First-principles data

unsupported (001) nanosheet comprising 8 cationic layers of orthorhombic Pca21-HfO2, polar axis c, bare, faces named by its polarization as cut; r²SCAN+rVV10 (remark: not checked against measurements; the film left that phase as it relaxed, and what it became depends on the search); average bond length of 2-fold coordinated O at the positive polar surface 2.03 Å; ⟨q_Bader⟩ of O_2c at the positive polar surface -1.28 e; average bond length of 3-fold coordinated O at the positive polar surface 2.04 Å; ⟨q_Bader⟩ of O_3c at the positive polar surface -1.27 e; average bond length of 4-fold coordinated O at the positive polar surface 2.23 Å; ⟨q_Bader⟩ of O_4c at the positive polar surface -1.36 e
a free-standing (101) film of 5 cation layers cut from polar orthorhombic (Pca21) Hf0.5Zr0.5O2, polar axis c, Hf and Zr in alternate planes, bare; r²SCAN+rVV10 (remark: not checked against measurements; it may have no barrier to the lower form; only metastable); ⟨dM–O⟩ for μ_2-O at the negative polar surface 2.02 Å; mean QTAIM charge of O coordinated by 2 cations at the negative-polarization surface -1.27 e; ⟨dM–O⟩ for μ_3-O at the negative polar surface 2.11 Å; mean QTAIM charge of O coordinated by 3 cations at the negative-polarization surface -1.28 e
a free-standing (112) film of 8 cation layers cut from tetragonal (P42/nmc) ZrO2, indexed on a 3.6 × 3.6 × 5.2 Å cell, at +1.5% biaxial strain, bare; r²SCAN+rVV10 (remark: not checked against measurements; it may have no barrier to the lower form; only metastable); average bond length of 2-fold coordinated surface O 1.99 Å; average Bader charge of 2-fold coordinated surface O -1.25 e; average bond length of 3-fold coordinated surface O 2.16 Å; average Bader charge of 3-fold coordinated surface O -1.34 e